## BaMgGeO4 [I-4]
r2SCAN meta-GGA results
remark: without LO-TO splitting
highest zone-center phonon: 794 cm-1